Ta<sub>5</sub>W<sub>4</sub>Zn in P4/mmm; DFT-r2SCAN; CIELAB lightness L* 79; CIE a* 0.00; b* 4; C*<sub>ab</sub> 4
Ca2Ir2InGa3 in Cm; DFT-r2SCAN; CIELAB lightness L* 78; CIE a* 3; b* 6; C*<sub>ab</sub> 7
Sr<sub>3</sub>Ag<sub>2</sub>Sn<sub>7</sub> in P2/m; DFT-r2SCAN; CIELAB lightness L* 81; CIE a* 4; b* 2; C*<sub>ab</sub> 4
Rh<sub>7</sub>Sn<sub>3</sub>B<sub>2</sub> in Cmmm; DFT-r2SCAN; CIELAB lightness L* 80; CIE a* 2; b* 6; C*<sub>ab</sub> 6